Computed values

## (110) boundary between ferroelectric domains with polarizations 180° apart in tetragonal BaTiO$_{3}$, -2.5% epitaxial strain, polar axis along the film normal
LDA on r2SCAN+rVV10 geometries results
remark: not checked against measurements; may not be converged with the cell's length
domain-wall motion barrier per unit wall area: 100.1 mJ/m²

## the 180° domain wall on (110) in tetragonal KNbO3, at -2% biaxial strain across the polar axis
DFT-PBEsol results
remark: not checked against measurements; the path didn't fully converge
domain-wall motion barrier per unit wall area: 113.5 mJ/m²

## (110) boundary between ferroelectric domains with polarizations 180° apart in tetragonal PbTiO$_{3}$, -1% epitaxial strain, polar axis along the film normal
HSE06 on r2SCAN+rVV10 geometries results
remark: not checked against measurements; may not be converged with the cell's length
domain-wall motion barrier per unit wall area: 249.8 mJ/m²